DFT results

TlCuCr4Se8 [F-43m] by r2SCAN => sizes of spin moments (with spin-orbit coupling, Cr) 2.94 μB, net spin moment (with spin-orbit coupling) 11.96 μB per formula unit